| crystal | case | theory | remark | A_iso(⁶⁹Ga) [MHz] | axial hyperfine coupling constant b of ⁶⁹Ga (with A∥ = a + 2b) [MHz] |
|---|---|---|---|---|---|
| α-GaN | Fe-Si pair (Fe(Ga)–Si(Ga)), charge +1, spin 5/2, about C1 symmetry, nucleus: Ga with 4 N at 1.94 to 1.96 Å, 3.19 Å from the atom with the most spin | r2SCAN on HSE06 geometries | the isotropic part lacks core polarization; in a test radical the isotropic part was over 25% off the all-electron value | 7.57 | 1.13 |